First-principles data

[rev-vdW-DF2] Ni/Si-terminated NiSi(010) with one Ni atom 0.1 Å below the surface replaced by P, off-site relaxation of P, indices for a cell with b < a < c (remark: metastable, as a structure with a displaced host atom lies lower): height of P above the clean surface's top atoms = 0.75 Å, displacement of P from the lattice site = 1.77 Å, distance from P to the nearest Si = 2.22 Å, distance from P to the nearest Ni = 2.46 Å, Bader charge of P = -0.93 e, largest displacement of a host atom = 0.28 Å